First-principles data

Mg2ZnCl6, sheet
functional: PBE+U
E_vac − E_VBM: 8.15 eV

InGaSe2 [No. 187], Cd substitutional on Ga, on 1 of 8 sublattice sites
functional: PBE+D3(BJ)
a: 3.932 Å
cell length c: 16.00 Å
mean dopant–neighbour distance over the 4 closest atoms: 2.607 Å
volumetric strain based on volume per atom: 0.023 %

YSc2InN4 [No. 10]
functional: HSE06
calculated largest Eg near the Fermi energy: 1.873 eV
calculated energy separation between the highest filled and lowest empty states: 1.873 eV

HfTiO4 [No. 5], (100) facet, 7.3 Å thick film
functional: HSE06
calculated minimum direct energy gap: 4.762 eV

WMo2 [No. 65]
functional: PBEsol
a: 4.440 Å
lattice parameter b: 13.30 Å
cell length c: 3.138 Å
ρ: 13.47 g/cm^3
average nearest-neighbour interatomic distance: 2.714 Å
smallest interatomic separation: 2.713 Å

CsPbI2Cl [P4/mmm]
functional: rSCAN
effective mass of electrons: 0.19 mₑ

Zr2CN [P4/mmm], Hf substituting for Zr (next to 6 C), 4.17% Hf
functional: PBE
average DOS within approximately ±0.4 eV of the Fermi level: 0.262 states/eV per atom

Mo3Co2Si3 [Cmcm]
functional: PBE
average DOS within approximately ±0.4 eV of the Fermi level: 0.805 states/eV per atom

InBP2 [No. 156], neutral In-on-B antisite defect, periodic cell with 36 atoms
functional: PBEsol
average DOS within approximately ±0.4 eV of the Fermi level: 0.145 states/eV per atom

SnGeO4 [Cmmm], (010) surface, 9.8 Å film
functional: PBEsol
conduction band minimum below the vacuum level: 6.25 eV

HfSnSe4 [No. 12], atomically thin sheet, 2-layer-thick film
functional: PBE+D3(BJ)
effective mass of electrons: 0.46 mₑ

AgAl [No. 166], (10-11) facet, 7.7 Å thick film
functional: MACE-MPA-0 (machine-learned potential)
γ_surf: 0.78 J m⁻²